Calculated properties

Within DFT-PBEsol, Mg2Y3Ga in P-3m1 is found to have a lowest q = 0 optical phonon frequency ν_opt (minus sign if imaginary) of 76.92 cm-1.

Within DFT-PBEsol, tetragonal RbCsH2 in #123 (under biaxial strain of +2.4% in the (110) plane, other dimensions fixed) is found to have a lowest q = 0 optical phonon frequency ν_opt (minus sign if imaginary) of 19.19 cm-1, a mean electronic dielectric constant ε_∞ of 3.628 and a polarization-averaged long-wavelength refractive index of 1.905.

orthorhombic AlLa3Mg2O8 in #38 was studied in MACE-MPA-0 (machine-learned potential), where its lowest q = 0 optical phonon frequency ν_opt (minus sign if imaginary) equals -272.2 cm-1.

Within EAM (force field), orthorhombic PdPtCo2 in #47 is found to have a lowest q = 0 optical phonon frequency ν_opt (minus sign if imaginary) of 87.42 cm-1.

orthorhombic CuNiCoAl in #47 was studied in hybrid DFT (HSE06) (remark: doubtful), where its lowest q = 0 optical phonon frequency ν_opt (minus sign if imaginary) equals 133.2 cm-1.

rhombohedral CdHg4Se2Te3 in #160 was studied in Stillinger-Weber (force field), where its lowest q = 0 optical phonon frequency ν_opt (minus sign if imaginary) equals 23.89 cm-1.

cubic Cd3Cr in #221 was studied in WC (remark: not the ground state), where its lowest q = 0 optical phonon frequency ν_opt (minus sign if imaginary) equals 98.00 cm-1.

Mn2RuZnC in P4/mmm was studied in PET-OMat-S (machine-learned potential) (remark: not the ground state), where its lowest q = 0 optical phonon frequency ν_opt (minus sign if imaginary) equals 101.9 cm-1.